Computed values

Hf₃Rh (space group I4̄2m) by PBEsol -> ρ_calc 13.63 g/cm3, energy above the convex hull of competing phases 32 meV/atom, DOS(EF) 1.16 per eV per atom
Ba₂ThZrO₆ (space group C2/m) by r2SCAN -> ρ_calc 6.97 g/cm3, energy above the convex hull of competing phases 35 meV/atom, cohesive energy per atom 6.86 eV/atom
In₁₁S₁₆ (space group P4̄m2) by r2SCAN+rVV10 -> ρ_calc 4.64 g/cm3, energy above the convex hull of competing phases 17 meV/atom, cohesive energy per atom 3.65 eV/atom, DOS(EF) 0.14 per eV per atom
Cu2ZnSiSeS3 (space group P1) by r2SCAN+rVV10 -> ρ_calc 4.45 g/cm3, energy above the convex hull of competing phases 4 meV/atom, cohesive energy per atom 3.95 eV/atom
InAlSeS₂ (space group Cc) by r2SCAN -> ρ_calc 3.81 g/cm3, energy above the convex hull of competing phases 22 meV/atom, cohesive energy per atom 3.85 eV/atom
Zr3Mo3P2N (space group P-62m) by r2SCAN -> ρ_calc 7.86 g/cm3, energy above the convex hull of competing phases 391 meV/atom, cohesive energy per atom 5.82 eV/atom, DOS(EF) 0.38 per eV per atom
Ba5Te3I3 (space group C2/m) by r2SCAN -> ρ_calc 4.65 g/cm3, energy above the convex hull of competing phases 67 meV/atom, cohesive energy per atom 3.85 eV/atom, DOS(EF) 0.31 per eV per atom
AgMg2InS4 (space group Cm) by r2SCAN+rVV10 -> ρ_calc 3.56 g/cm3, energy above the convex hull of competing phases 51 meV/atom, cohesive energy per atom 3.79 eV/atom
ordered Cd₀.₇₅Zn₀.₂₅Se (space group I4̄2m) by r2SCAN -> ρ_calc 5.50 g/cm3, energy above the convex hull of competing phases 5 meV/atom, cohesive energy per atom 2.63 eV/atom
HgCd4Te5 (space group R3m) by r2SCAN -> ρ_calc 6.06 g/cm3, energy above the convex hull of competing phases 2 meV/atom, cohesive energy per atom 2.10 eV/atom
Li₂BeSiS₄ (space group I4̄) by r2SCAN -> ρ_calc 2.09 g/cm3, energy above the convex hull of competing phases -12 meV/atom, cohesive energy per atom 4.15 eV/atom
NdSb (space group P4/mmm), no spin by r2SCAN -> ρ_calc 7.61 g/cm3, DOS(EF) 0.28 per eV per atom
Ag₂CdSiSe₃S (space group Cm) by r2SCAN+rVV10 -> ρ_calc 5.33 g/cm3, energy above the convex hull of competing phases 43 meV/atom, cohesive energy per atom 3.40 eV/atom
Pb₂AsI (space group R3̄m) by r2SCAN+rVV10 -> ρ_calc 7.85 g/cm3, energy above the convex hull of competing phases -23 meV/atom, cohesive energy per atom 3.05 eV/atom, DOS(EF) 0.03 per eV per atom
Sc5Hf5Ge6 (space group Amm2) by r2SCAN -> ρ_calc 8.40 g/cm3, energy above the convex hull of competing phases 23 meV/atom, cohesive energy per atom 5.51 eV/atom, DOS(EF) 0.39 per eV per atom
Ba₂NdSbO₆ (space group R3̄) by HSE06 -> ρ_calc 6.73 g/cm3, energy above the convex hull of competing phases -67 meV/atom